r2SCAN+rVV10 run on polar orthorhombic (Pca21) Hf0.25Zr0.75O2 with Ti on 3.12% of the cation sites, stress-free, one quasi-random Zr24Hf7TiO64 cell, uniform polarization reversal through the tetragonal structure (remark: this method missed its lab check; real films switch at far lower fields) finished: homogeneous-switching coercive field from the path's steepest slope, forward = 11.8 MV/cm, intrinsic switching field from the maximum slope of the energy path, backward = 11.5 MV/cm
PBEsol on HSE06 geometries run on beta-Si3N4 (P63/m), Tc on Si's site, charge +1, spin 1, about Cs symmetry, nucleus: Si with 4 N at 1.72 to 1.73 Å, 3.0 Å from the atom with the most spin, mean of 2 alike (remark: the isotropic part lacks core polarization) finished: ²⁹Si a_iso = -9.30 MHz, ²⁹Si anisotropic HFCC A_aniso (A∥ = A_iso + 2A_aniso) = -1.18 MHz
RPBE//r2SCAN+rVV10 run on clean Si0.75Ge0.25(001)-2×1, strained to the lattice of Si (−1.0%), reaction Bi (adatom) + Si (top layer) → Bi (top layer) + Si (adatom) (an adatom's exchange into the top layer), 2.36 nm² cell (remark: not checked against measurements; one random arrangement of the alloy) finished: reaction energy, E(products) − E(reactants) = 0.04 eV, reaction energy for forming the product at the most favorable site found = -0.08 eV
HSE06-D3(BJ)//r2SCAN+rVV10 run on hydroxylated α-cristobalite SiO2(101) (single silanols, 4.9 OH/nm²), reaction O-H* + SiMe2Cl2 → O-SiMe2Cl* + HCl (first ligand exchange), simulation box cross-sectional area: 1.63 nm2 finished: E_LUMO of the reacted slab vs. vacuum (any gas-phase product removed) = -1.14 eV